{"formula": "α-cristobalite SiO2(101) with 4.9 single silanols per nm²", "case": "band of the rock of CH3 bonded to N (mixed with the N-C stretch of CH3 bonded to N; antisymmetric deformation of CH3 bonded to N; the highest in wavenumber of 3 such; one mode per cell) at the reacting site after the step O-Hf(C5H5)(NMe2)2* → O-HfH(C5H5)(NMe2)* + MeN=CH2 (earlier: HfCp(NMe2)3 binds at O-H and loses NMe2 as HNMe2), 1.6 nm² cell", "xc": "PBEsol", "remark": "not checked against measurements; the product may have lower forms", "IR intensity per cell with the field normal to the surface [km/mol]": 13}